Simulation summary

r2SCAN meta-GGA predicts that MgPtIn2 in Cmcm, no. 63 has a plasma frequency of 5.89 eV, a rms Fermi velocity of 8.91 ×10⁵ m/s, a resistivity times mean free path of 13.4 ×10⁻¹⁶ Ω m², a lowest plasma frequency of 4.70 eV, a highest plasma frequency of 6.71 eV and a resistivity times mean free path along best axis of 10.8 ×10⁻¹⁶ Ω m².
r2SCAN+rVV10 predicts that Fr6SnCl8 in R-3, no. 148 has a bulk over shear modulus of 3.45, a longitudinal sound speed of 2.19 km/s, a transverse sound speed of 1.00 km/s, a mean sound speed of 1.13 km/s, a Debye temperature of 99 K and a minimum lattice thermal conductivity of 0.20 W/(m K).
r2SCAN meta-GGA predicts that Hf2IrGe in P21/m has a volume of 19 Å³/atom.
r2SCAN meta-GGA gives BaAg2AlS4 in I222, no. 23 an elastic constant (C11) of 113 GPa, an elastic constant (C12) of 55.6 GPa, an elastic constant (C13) of 34.8 GPa, an elastic constant (C22) of 84.2 GPa, an elastic constant (C23) of 28.5 GPa and an elastic constant (C33) of 67.3 GPa.
r2SCAN+rVV10 gives Li2TcBr6 in R-3, no. 148 an electrons per atom (filled shells, Tc 4d) of 5.3, a band centre from the valence band top (filled shells, Tc 4d) of -2.66 eV, an electrons per atom (filled shells, Br 4p) of 5.4 and a band centre from the valence band top (filled shells, Br 4p) of -1.78 eV.
r2SCAN meta-GGA predicts that Ca2Zn3Al6 in P-62m, no. 189 has a mean interband ε2 from 800 to 2500 nm of 26.
r2SCAN+rVV10 gives Tl2Pb(SeO4)2 in R-3m, no. 166 a bulk modulus of 47 GPa.
r2SCAN+rVV10 shifted to the HSE06 gap gives Ca3GeTe4 in Pmn21 a refractive index at long wavelengths of 2.86, an electronic permittivity of 8.20, a refractive index at 589 nm of 3.51, a birefringence at long wavelengths of 0.010, a birefringence at 589 nm of 0.379 and an onset of direct absorption at 1 per μm of 2.03 eV.
r2SCAN+rVV10 gives C17H14Cu2I2NP in P-1 an energy above hull of 182 meV/atom, a cohesive energy of 4.96 eV/atom, a density of 2.39 g/cm³ and a formation energy with spin-orbit coupling of -0.006 eV/atom.
r2SCAN meta-GGA gives La4Ni2Zn3 in C2/m, no. 12 an absorption of a small sphere in water (400 to 700 nm) of 18 μm²/μm³ and an absorption of a small sphere in water (700 to 1350 nm) of 5.0 μm²/μm³.
r2SCAN+rVV10 gives Rb2MgU2Se6 in C2/m, no. 12 a magnetic moment of 0.4 μB/atom.
r2SCAN meta-GGA predicts that Mg2In3CrS8 in R-3m, no. 166 has an electron effective mass of 1.50 m_e.
r2SCAN meta-GGA predicts that Hf5Co4Ru in P4/mmm, no. 123 has a formation energy of -0.5 eV/atom.
r2SCAN meta-GGA predicts that Bi2MgPtO6 in P21/c, no. 14 has a mean Bader charge (Bi) of 1.94 e, a mean Bader charge (Mg) of 1.76 e, a mean Bader charge (Pt) of 1.57 e and a mean Bader charge (O) of -1.20 e.
r2SCAN+U predicts that MgFeTiO4 in P41, no. 76 has a mean Bader basin volume (Mg) of 4.5 Å³, a mean Bader basin volume (Fe) of 9.1 Å³, a mean Bader basin volume (Ti) of 8.2 Å³ and a mean Bader basin volume (O) of 13.5 Å³.
r2SCAN meta-GGA gives Y2ScGaN in P4/mmm, no. 123 a mean Bader basin volume (Y) of 16.5 Å³, a mean Bader basin volume (Sc) of 13.1 Å³, a mean Bader basin volume (Ga) of 37.6 Å³ and a mean Bader basin volume (N) of 15.1 Å³.
r2SCAN meta-GGA predicts that Sr2AcPaO6 in P21/c has an electron mass (at 16° from a) of 16 m_e and an electron mass (at 16° from the normal to the ab plane) of 43 m_e.
r2SCAN+U+rVV10 gives NiReF6 in P-1, no. 2 a sizes of spin moments (with spin-orbit coupling, Ni) of 1.73 μB and a sizes of spin moments (with spin-orbit coupling, Re) of 1.45 μB.
r2SCAN+U predicts that CuCoF4 in Cmmm, no. 65 has a mean Bader basin volume (Cu) of 8.9 Å³, a mean Bader basin volume (Co) of 9.2 Å³ and a mean Bader basin volume (F) of 12.5 Å³.
r2SCAN+rVV10 predicts that PuB2O6 in C2, no. 5 has a mean Bader basin volume (Pu) of 14.2 Å³, a mean Bader basin volume (B) of 1.5 Å³ and a mean Bader basin volume (O) of 15.9 Å³.
r2SCAN meta-GGA gives Ta2NbRu3 in P4/mmm, no. 123 a states at Fermi level with spin-orbit coupling of 0.56 per eV per atom and a cohesive energy with spin-orbit coupling of 6.97 eV/atom.
r2SCAN meta-GGA gives Ni6Pt5 in P1, no. 1 a sizes of spin moments (with spin-orbit coupling, Ni) of 0.94 μB, a sizes of spin moments (with spin-orbit coupling, Pt) of 0.33 μB and a net spin moment (with spin-orbit coupling) of 6.77 μB per formula unit.
r2SCAN meta-GGA gives La6Au5Ga in Immm, no. 71 a plasma frequency of 3.60 eV, a rms Fermi velocity of 4.28 ×10⁵ m/s, a resistivity times mean free path of 17.7 ×10⁻¹⁶ Ω m², a lowest plasma frequency of 3.44 eV, a highest plasma frequency of 3.87 eV and a resistivity times mean free path along best axis of 15.4 ×10⁻¹⁶ Ω m².
r2SCAN+rVV10 gives 1T-TaS2 in P-3m1 a quadrupole coupling size (S) of 1.61 MHz and a highest NQR line (S) of 0.807 MHz.